Computed values

Ca2ZrSi4O12 (P21/m) | r²SCAN | density ρ: 3.09 g/cm3 | energy relative to competing phases: 12 meV per atom | cohesive energy E_c: 6.57 eV/atom
Zn3In2Te6 (C2), (10-2) face | r2SCAN+rVV10 | surface energy per unit area: 0.5 J/m2